Simulation summary

Task: estimate the DFT-r2SCAN result for RuCoPbO₆(112̄0) (space group P312) (slab thickness = 5.0 Å).
Answer: surface energy γ 0.7 J m-2

Task: estimate the EAM (force field) result for FePt₂Ni₈(100) (space group C2/m) (slab thickness = 6.2 Å).
Answer: surface energy γ 3.0 J m-2

Task: estimate the MACE-MPA-0 (machine-learned potential) result for the (100) surface of CoNi4Cu5 (space group C2/m) (6.2 Å film).
Answer: surface energy γ 1.9 J m-2

Task: estimate the PET-OMat-S (machine-learned potential) result for the (001) surface of Mn2Fe2Co3 (space group I4/mmm) (9.9 Å film).
Answer: surface energy γ 2.6 J m-2

Task: estimate the DFT (LDA) result for PdZnF₆(112̄0) (space group R3̄) (slab thickness = 12.5 Å) (remark: doubtful: it includes the strain energy of another functional's geometry).
Answer: surface energy γ 0.8 J m-2

Q: What does DFT-PBEsol give for SnTe₂(0001) (space group P3̄m1) (slab thickness = 11.3 Å)?
A: The surface energy γ is 0.2 J m-2.

Q: What does HISS give for Zn₇Al(100) (space group I4/mmm) (slab thickness = 9.7 Å) (remark: doubtful: it includes the strain energy of another functional's geometry)?
A: The surface energy γ is 1.0 J m-2.

Task: estimate the DFT-r2SCAN result for MgTiCuIn(110) (space group P4mm) (slab thickness = 10.7 Å).
Answer: surface energy γ 1.2 J m-2

Task: estimate the DFT-PBEsol result for YbPd₂Si(010) (space group Pnma) (slab thickness = 3.4 Å).
Answer: surface energy γ 1.7 J m-2

Q: What does DFT-r2SCAN give for YGa₄(100) (space group Imma) (slab thickness = 4.4 Å)?
A: The surface energy γ is 0.9 J m-2.

Q: What does HSE12s+SOC give for the (11-20) surface of TaNbC2 (space group R3m) (7.7 Å film) (remark: doubtful: it includes the strain energy of another functional's geometry)?
A: The surface energy γ is 3.7 J m-2.

Task: estimate the MS-B86bl result for CaMgPt₂Al₂(101̄0) (space group P3̄m1) (slab thickness = 11.4 Å) (remark: doubtful: it includes the strain energy of another functional's geometry).
Answer: surface energy γ 1.7 J m-2